compound  symmetry  functional  result
Th2IrAu  R-3m  DFT-r2SCAN  G-modulus 12 GPa; Young modulus 36 GPa
O12 Tl6 W1  R-3  DFT-r2SCAN  bulk elastic modulus 140 GPa
Mg1 P2 Sr2  Cmc21  HSEsol  net spin moment 0.0 Bohr magnetons per atom
In3 S6 Sc1  I41/amd  DFT-r2SCAN  cell volume per atom 24 Å³/atom